Calculated properties

HfFeAs (Pnma) by r²SCAN -> magnetic moment 0.00 μB/atom
B5 Mg1 Na1 Tb1 Zr2 (P-3m1) by r2SCAN+rVV10 (remark: 4f moments left out) -> magnetic moment 0.00 μB/atom
As1 Mn3 (Cmcm) by r²SCAN -> magnetic moment 0.00 μB/atom
Al3 Mo1 Si1 V1 (C2) by r²SCAN -> magnetic moment 0.00 μB/atom
C4 Re1 W3 (Fmm2) by r²SCAN -> magnetic moment 0.00 μB/atom
Ba1 Ge1 N2 (Cmce) by PBEsol -> magnetic moment 0.00 μB/atom
Cl4 Zr1 (P2/c) by r2SCAN+rVV10 -> magnetic moment 0.00 μB/atom
Al7 Ru5 Y1 (Imm2) by PBEsol -> magnetic moment 0.00 μB/atom